Computed values

polar orthorhombic Hf0.5Zr0.5O2 (space group 29) with cation-site Ca at 6.25% and compensating O vacancies on 3.12% of the O sublattice, (111) film at -2% biaxial strain, one quasi-random Hf15Zr15Ca2O62 cell, uniform polarization reversal with oxygen crossing the cation planes, through Pbcm by HSE06 on r2SCAN+rVV10 geometries (remark: not checked against measurements) → activation barrier for ferroelectric switching 150.8 meV per formula unit